Calculated properties

We ran r2SCAN meta-GGA on Zr6ZnBi2 in P-62m and found that its elastic constant C33 is 149.3 GPa, its elastic constant C44 is 68.30 GPa, its Poisson's ratio (Hill average) is 0.269, its longitudinal speed of sound in a polycrystal is 4.713 km/s, its transverse speed of sound in a polycrystal is 2.648 km/s and its elastic Debye temperature is 309.6 K.

When Sr2SeI2 in R-3m (on the lattice of Sr2TeI2) is calculated with BEEF-vdW, the elastic constant C33 is 7.54 GPa, the elastic constant C44 is 1.15 GPa and the Poisson's ratio (Hill average) is 0.260.

We ran r2SCAN meta-GGA on AgMn4C2As in P-6m2 and found that its elastic constant C33 is 154.6 GPa, its elastic constant C44 is 57.68 GPa, its largest spin moment on one atom is 2.692 μB, its Poisson's ratio (Hill average) is 0.278, its longitudinal speed of sound in a polycrystal is 5.287 km/s and its transverse speed of sound in a polycrystal is 2.933 km/s.

When Al4Ga2Sb3As3 in P3m1 is calculated with GAM, the elastic constant C33 is 114.3 GPa, the elastic constant C44 is 27.42 GPa, the Poisson's ratio (Hill average) is 0.222, the Vickers hardness (empirical estimate) is 5.070 GPa, the longitudinal speed of sound in a polycrystal is 4.728 km/s and the transverse speed of sound in a polycrystal is 2.826 km/s.

When RhTa4Si in I422 is calculated with HSE06 hybrid DFT, the elastic constant C33 is 378.8 GPa, the elastic constant C44 is 101.5 GPa, the Poisson's ratio (Hill average) is 0.328, the longitudinal speed of sound in a polycrystal is 5.015 km/s, the transverse speed of sound in a polycrystal is 2.540 km/s and the elastic Debye temperature is 332.7 K.

We ran HSE06 hybrid DFT on Bi2SnHf6 in P-62m and found that its elastic constant C33 is 165.7 GPa, its elastic constant C44 is 50.27 GPa, its Poisson's ratio (Hill average) is 0.339, its longitudinal speed of sound in a polycrystal is 3.651 km/s, its transverse speed of sound in a polycrystal is 1.801 km/s and its elastic Debye temperature is 212.3 K.

We ran r2SCAN meta-GGA on AlW4GeC2 in P-6m2 and found that its elastic constant C33 is 373.9 GPa, its elastic constant C44 is 112.8 GPa, its Poisson's ratio (Hill average) is 0.315, its longitudinal speed of sound in a polycrystal is 5.134 km/s, its transverse speed of sound in a polycrystal is 2.668 km/s and its elastic Debye temperature is 375.4 K.

We ran HSE06 hybrid DFT on B2AsN in P-4m2 and found that its elastic constant C33 is 456.4 GPa, its elastic constant C44 is 186.2 GPa, its Poisson's ratio (Hill average) is 0.178, its Vickers hardness (empirical estimate) is 27.91 GPa, its longitudinal speed of sound in a polycrystal is 9.790 km/s and its transverse speed of sound in a polycrystal is 6.128 km/s.

We ran DFT (PBEsol) on PbSrPBr in R3m and found that its elastic constant C33 is 31.57 GPa, its elastic constant C44 is 13.58 GPa, its Poisson's ratio (Hill average) is 0.263, its longitudinal speed of sound in a polycrystal is 2.929 km/s, its transverse speed of sound in a polycrystal is 1.660 km/s and its elastic Debye temperature is 176.4 K.

When CBrN in R3m (lattice fixed to that of CIN) is calculated with DFT-LDA, the elastic constant C33 is 52.97 GPa, the elastic constant C44 is 1.96 GPa and the Poisson's ratio (Hill average) is 0.173.

We ran DFT (PBEsol) on CrLi3O3H3 in R3 (lattice fixed to that of Li3MoO3H3) and found that its elastic constant C33 is 25.50 GPa, its elastic constant C44 is 9.18 GPa, its Poisson's ratio (Hill average) is 0.208, its longitudinal speed of sound in a polycrystal is 4.778 km/s, its transverse speed of sound in a polycrystal is 2.902 km/s and its elastic Debye temperature is 446.2 K.

We ran r2SCAN meta-GGA on ZnGeO3 in R32 and found that its elastic constant C33 is 363.1 GPa, its elastic constant C44 is 74.79 GPa, its Poisson's ratio (Hill average) is 0.334, its longitudinal speed of sound in a polycrystal is 7.076 km/s, its transverse speed of sound in a polycrystal is 3.536 km/s and its elastic Debye temperature is 552.5 K.